Computed values

orthorhombic WTi3C4 (space group Amm2, orthorhombic) was studied in HSE, where its formation energy equals -0.2 eV/atom.
Within r2SCAN+SOC, tetragonal IrPtSn4 (space group P4/mmm, tetragonal) (biaxial ε∥ = +1.6%, (001) plane) is found to have a volume of 22 Å³/atom.